HSE06 ΔSCF on r2SCAN geometries run on fluorite CaF₂, complex of a La substitutional on Ca and a Ca monovacancy, charge -1, atom: F with 3 Ca at 2.24 to 2.25 Å, 2.6 Å from the defect (remark: such values missed their lab check, which had only other elements) finished: F 1s XPS chemical shift relative to the defect-free host = -1.22 eV
r2SCAN+rVV10 run on anatase TiO₂:Mg,W (1 Mg and 1 W at Ti sites, 16-formula-unit cell), lowest arrangement found, stress-free, space group Pmm2 (remark: not checked against measurements) finished: VBM O fraction = 0.96, Ti-projected weight of the conduction band edge = 0.96